Simulation summary

Task: estimate the DFT-r2SCAN result for the Li-Li pair (Li_Ga–Li_i) in β-Ga2O3 (C2/m) (charge -1, on the Ga site with 6 O at 1.94 to 2.08 Å, atom: O with 2 Ga at 1.79 Å and 1 Li at 1.83 Å, 1.8 Å from the defect).
Answer: ground-state q_Bader(O) -1.31 e and change in O Bader charge relative to the perfect crystal -0.01 e

Q: What does DD-RSH-CAM give for substitutional Au on the Al site (Au_Al) in ordered In0.25Al0.75As (P-43m) (ordered alloy) (remark: spin-orbit coupling matters here, and is left out; less sure for a partly filled d or f shell; a lower state may be missing)?
A: The ε(+/0) − E_v is 0.35 eV, the donor ionization energy (+/0) is 1.90 eV, the acceptor ionization energy (0/−) is 0.72 eV and the E_c − ε(0/−) is 1.53 eV.